DFT results

Q: What does AM05 give for the neutral carbon interstitial in ordered Hf0.8Zr0.2N (R-3m) (30-atom cell)?
A: The density of states within about 0.4 eV of the Fermi energy is 0.275 states/eV per atom.